First-principles data

## rutile SnO2 [P42/mnm], vacancy of O next to a vacancy of Sn, charge -1, spin 1/2, about C1 symmetry, nucleus: Sn with 6 O at 2.02 to 2.08 Å, 3.93 Å from the atom with the most spin
PBEsol on HSE06 geometries results
spin density integrated over the atom's Voronoi cell: 0.000 electrons

## alpha-quartz SiO$_{2}$ [P3$_{2}$21, trigonal], F at an interstitial site, charge 0, spin 1/2, about C1 symmetry, nucleus: Si with 4 O at 1.60 to 1.68 Å, 1.68 Å from the atom with the most spin
PBEsol on HSE06 geometries results
spin density integrated over the atom's Voronoi cell: -0.004 electrons

## 4H-SiC [P63mc], W on Si's site, 4H polytype, charge 0, spin 1, on the quasi-cubic site of Si, about C3v symmetry, nucleus: Si with 4 C at 1.87 to 1.91 Å, 3.03 Å from the atom with the most spin, mean of 3 alike
DD-PBE0 on HSE06 geometries results
spin density integrated over the atom's Voronoi cell: 0.024 electrons

## diamond cubic Si [Fd$\bar{3}$m, cubic], C at an interstitial site, charge -1, spin 1/2, about Cs symmetry, nucleus: Si with 1 C at 1.81 Å and 3 Si at 2.32 to 2.44 Å, 2.71 Å from the atom with the most spin
r²SCAN on HSE06 geometries results
spin density integrated over the atom's Voronoi cell: 0.015 electrons

## bixbyite Y$_{2}$O$_{3}$, H at an interstitial site, charge 0, spin 1/2, about C3 symmetry, nucleus: Y with 6 O at 2.25 to 2.33 Å, 4.2 Å from the atom with the most spin, mean of 3 alike
r²SCAN on HSE06 geometries results
remark: this charge is never the stable one
spin density integrated over the atom's Voronoi cell: 0.000 electrons

## zinc-blende Si$_{0.5}$Ge$_{0.5}$ [F$\bar{4}$3m, cubic], B on the Si site paired with a Si monovacancy, an ordered alloy, charge -1, spin 1, about Cs symmetry, nucleus: Si with 4 Ge at 2.40 to 2.41 Å, 9.67 Å from the atom with the most spin, mean of 2 alike
r²SCAN on HSE06 geometries results
spin density integrated over the atom's Voronoi cell: 0.019 electrons

## monoclinic ZrO2 [P21/c], interstitial H next to interstitial H, charge -1, spin 1/2, about C1 symmetry, nucleus: Zr with 7 O at 2.04 to 2.31 Å, 4.01 Å from the atom with the most spin
PBEsol on HSE06 geometries results
remark: this charge is never the stable one
spin density integrated over the atom's Voronoi cell: 0.032 electrons

## hexagonal La2O3 [P-3m1], N on O's site next to a vacancy of La, charge +1, spin 1/2, on the O site with 4 La at a mean 2.39 Å, about C1 symmetry, nucleus: La with 7 O at 2.35 to 2.68 Å and 1 N at 3.24 Å, 3.24 Å from the atom with the most spin
r²SCAN on HSE06 geometries results
spin density integrated over the atom's Voronoi cell: 0.005 electrons

## beta-Si3N4 [P63/m], Mg on Si's site, charge 0, spin 1, about Cs symmetry, nucleus: Si with 4 N at 1.65 to 1.77 Å, 3.56 Å from the atom with the most spin, mean of 2 alike
r²SCAN on HSE06 geometries results
spin density integrated over the atom's Voronoi cell: 0.001 electrons

## wurtzite AlN [P6$_{3}$mc, hexagonal], Si on the N site, charge +1, spin 1, about Cs symmetry, nucleus: Si with 4 Al at 2.26 to 2.41 Å, part of the defect and with the most spin
HSE06 results
spin density integrated over the atom's Voronoi cell: 0.958 electrons
spin-up minus spin-down s occupation in the atom's PAW sphere: 0.012 electrons
p-orbital spin population in the atom's PAW sphere: 0.446 electrons
N$_{d}$↑ − N$_{d}$↓ in the atom's PAW sphere: 0.008 electrons

## monoclinic HfO$_{2}$, Au on the Hf site, charge 0, spin 1/2, about C1 symmetry, nucleus: Hf with 7 O at 2.04 to 2.26 Å, 2.1 Å from the atom with the most spin
r²SCAN on HSE06 geometries results
remark: this charge is never the stable one
spin density integrated over the atom's Voronoi cell: -0.008 electrons

## monoclinic InGaZnO$_{4}$ [P2/m, monoclinic], F on the O site paired with Li on the Zn site, Ga and Zn ordered in rows, charge +1, spin 1/2, on the O site with 3 In and 1 Zn at a mean 2.12 Å, about Cs symmetry, nucleus: In with 6 O at 2.14 to 2.24 Å, 4.58 Å from the atom with the most spin, mean of 2 alike
HSE06 results
spin density integrated over the atom's Voronoi cell: 0.000 electrons
spin-up minus spin-down s occupation in the atom's PAW sphere: -0.001 electrons